DFT results

chlorine interstitial at the interface between Al₀.₂₅Ga₀.₇₅N and the GaN(0001) substrate, 2D concentration of 2.85×10¹⁴ atoms per cm² | DFT-HSE06 (remark: a nearly equal site gives another shift) | energy of an interstitial in bulk GaN relative to the main interface site: 0.08 eV | energy change on moving from the main interface site to an interstitial site in the interface: -0.01 eV | energy of an interstitial in bulk Al₀.₂₅Ga₀.₇₅N relative to the main interface site: 0.07 eV
N substituting for C at the interface between Ti₃SiC₂(0001) and 4H-SiC(0001), 2D concentration of 3.05×10¹⁴ atoms per cm² | DFT-HSE06 (remark: an idealized interface; the same calculation in r2SCAN failed its lab check on Si and Ge) | E(X_C, interior of 4H-SiC) − E(X, main interface site): 1.99 eV | substitutional site energy on the C site in the fourth atomic layer of 4H-SiC, relative to the main interface site: 1.54 eV | energy for C-site substitution in the second Ti₃SiC₂ atomic layer with respect to the main interfacial site: 0.00 eV | energy difference ΔE (C site in the bulk-like region of Ti₃SiC₂ minus main interfacial site): 0.07 eV
F as an interstitial at the interface of SiO2 on 4H-SiC(0001), 1.74×10¹⁴ per cm² | DFT-r2SCAN (remark: a nearly equal site gives another shift; energies inside the oxide are probably several eV too high; an idealized interface; this method failed its lab check) | E(interstitial, bulk 4H-SiC) − E(main interface site): 2.86 eV | energy change on moving from the main interface site to an interstitial site in the interface: 0.00 eV | energy of an interstitial in bulk SiO₂ relative to the main interface site: 0.68 eV
Ge in place of Si at the interface of SiO2 on Si(001), model with a dimer, 1.69×10¹⁴ per cm² | DFT-r2SCAN (remark: energies inside the oxide are probably several eV too high; an idealized interface; this method failed its lab check) | energy difference ΔE (O site in the bulk-like region of SiO₂ minus main interfacial site): 3.26 eV
Ge incorporated on Al or Ga sites at the Al₀.₅Ga₀.₅As/GaAs(001) heterojunction interface, 2D concentration of 1.56×10¹⁴ atoms per cm² | DFT-HSE06 | energy difference ΔE (Ga site in the bulk-like region of GaAs minus main interfacial site): 0.04 eV | energy for Ga-site substitution in the second GaAs atomic layer with respect to the main interfacial site: 0.06 eV | energy with respect to the main interfacial site when replacing gallium in the first atomic layer of Al₀.₅Ga₀.₅As: 0.00 eV | energy difference ΔE (Ga site in the bulk-like region of Al₀.₅Ga₀.₅As minus main interfacial site): -0.02 eV
Sb substituting for As at the In₀.₂₅Ga₀.₇₅As/GaAs(001) heterointerface, 2D concentration of 1.56×10¹⁴ atoms per cm² | DFT-HSE06 | energy difference ΔE (As site in the bulk-like region of GaAs minus main interfacial site): 0.00 eV | energy on the As site in the fourth atomic layer of GaAs relative to the main interface site: 0.00 eV | energy for As-site substitution in the second GaAs atomic layer with respect to the main interfacial site: 0.00 eV | energy difference ΔE (As site in the bulk-like region of In₀.₂₅Ga₀.₇₅As minus main interfacial site): 0.03 eV
In_Ge or In_Si substitutional defect at the PtSi(110)/Si₀.₅Ge₀.₅(111) interface, 2D concentration of 1.25×10¹⁴ atoms per cm² | DFT-r2SCAN (remark: an idealized interface; this method failed its lab check) | energy relative to the main interface site (Si site, third atomic layer of PtSi): 0.00 eV | energy on the Si site in the fourth atomic layer of PtSi relative to the main interface site: 0.16 eV | energy difference ΔE (Si site in the bulk-like region of PtSi minus main interfacial site): 0.32 eV
interfacial F interstitial, NiSi₂(110) on Si(110), 2D concentration of 1.59×10¹⁴ atoms per cm² | DFT-r2SCAN (remark: another sort of site lies lower; a lone dopant may differ; an idealized interface; this method failed its lab check) | interstitial site energy in the bulk-like region of Si, referenced to the main interfacial site: 0.68 eV | energy change on moving from the main interface site to an interstitial site in the interface: 0.00 eV | relative energy when substituting for Si in the first Si atomic layer (main interface site = 0): -0.39 eV | energy difference ΔE (Si site in the bulk-like region of NiSi₂ minus main interfacial site): 1.05 eV | energy of an interstitial in bulk NiSi₂ relative to the main interface site: 1.93 eV